Computed values

| compound | space group | case | measured | functional | remark | result |
|---|---|---|---|---|---|---|
| Ti2MoWH2 | Cm | neutral W-on-Mo antisite, 24-atom cell, from the pure elements | - | PET-OMat-S (machine-learned potential) | - | ΔEf 0.13 eV |
| rhombohedral WMoB4 | R3m | neutral boron-site vacancy (site 3 of 4), calculated in a cell of 24 atoms | - | PBE | - | N(E) within ~0.4 eV of EF 0.280 states/eV per atom |
| trigonal zinc silicon nitride | P3m1 | (11-20) slab, 13.8 Å slab | - | PBEsol+U | doubtful: it includes the strain energy of another functional's geometry | specific surface energy 1.30 J m-2 |
| trigonal Mo2S3Se | P3m1 | substitutional phosphorus on the sulfur site (site 1 of 3), 8.33% P substitution | - | PBE+D3(BJ) | - | unit cell dimension a 3.192 Å; lattice parameter c 11.99 Å; ⟨dNN⟩ (dopant site, 3-fold coordination) 2.416 Å; change in cell volume per atom -1.185 % |
| tetragonal Tl4In4I3ClBr4 | I4mm | - | - | MACE-MPA-0 (machine-learned potential) | - | enthalpy of formation -0.80 eV per atom |
| monoclinic Na3HF2 | C2/m | (001) slab, 12.7 Å slab | - | PW91 | - | electron affinity 0.84 eV |
| orthorhombic RbAlHf2SO5 | Pmmm | - | - | PBE | - | enthalpy of formation -2.48 eV per atom |
| rhombohedral In4Ga4As4BiSb3 | R3m | - | - | LDA+SOC | doubtful: it includes the strain energy of another functional's geometry | enthalpy of formation -0.13 eV per atom |
| rhombohedral InAlZnO4 | R3m | (11-20) slab, 4.9 Å slab | - | PET-OMat-S (machine-learned potential) | - | specific surface energy 1.15 J m-2 |
| Cu2InAlSe4 | P-3m1 | (11-20) surface, 3.9 Å film | - | LDA | - | ionization energy 5.83 eV |
| SiGe | C2/c | - | Si0.5Ge0.5 (alloy, amorphous): optical gap 1.43 eV (film, hydrogenated a-Si,Ge:H, about 50 at.% Ge, magnetron sputtered, Tauc plot) | revTPSS | - | calculated largest energy gap near the Fermi level 0.474 eV; calculated energy of the lowest unoccupied state relative to the highest occupied state 0.474 eV |
| hexagonal TaMoS2Se2 | P-6m2 | neutral tantalum-site vacancy, -3% biaxial epitaxial strain on (0001) (ordered-phase indexing), 24-atom simulation cell | - | PBE | - | N(E) within ~0.4 eV of EF 0.228 states/eV per atom |